Computed values

Na2(N3)Cl (R-3m, #166)
functional: r²SCAN+rVV10
density: 2.02 g/cm3
E_hull (compound itself excluded from the hull): 16 meV/atom
E_coh per atom: 3.81 eV/atom

Cs2KAg (P21/m, #11)
functional: r²SCAN
density: 2.49 g/cm3
E_coh per atom: 1.24 eV/atom
DOS at E_F: 0.596 per eV per atom

ordered Sn0.5Si0.5O2 (P-1, #2)
functional: r²SCAN
density: 4.94 g/cm3
E_hull (compound itself excluded from the hull): 93 meV/atom
E_coh per atom: 5.57 eV/atom

stumpflite (PtSb)
functional: r²SCAN
density: 12.59 g/cm3
E_hull (compound itself excluded from the hull): 12 meV/atom
E_coh per atom: 4.54 eV/atom
DOS at E_F: 0.45 per eV per atom

Ga3GeSbAs2 (Imm2, #44)
functional: r²SCAN
density: 5.37 g/cm3
E_hull (compound itself excluded from the hull): 47 meV/atom
E_coh per atom: 3.23 eV/atom

ordered Cd0.5Zn0.5I2 (I41cd, #110)
functional: r²SCAN+rVV10
density: 4.91 g/cm3
E_hull (compound itself excluded from the hull): 19 meV/atom
E_coh per atom: 2.14 eV/atom

UWO6 (P4, #75)
functional: r²SCAN+U
density: 6.87 g/cm3
E_hull (compound itself excluded from the hull): 33 meV/atom

ordered Mg0.4Zn0.6TiO3 (R-3, #148)
functional: r²SCAN+U
density: 4.67 g/cm3
E_hull (compound itself excluded from the hull): 7 meV/atom